Simulation summary

According to PBE0@PBE, a carbon atom occupying a nitrogen lattice site (C_N) (next to 1 Nb and 1 Ta) in Ta3NbN4O4 in Cm (doped with 12.5% carbon) has a theoretical largest eigenvalue gap in the neighborhood of the Fermi level of 1.747 eV, a theoretical occupied-unoccupied gap of 1.309 eV, a net magnetic moment of the simulation cell (spin only) of 1 Bohr magnetons and a maximum spin magnetic moment on a single atom of 0.165 Bohr magnetons.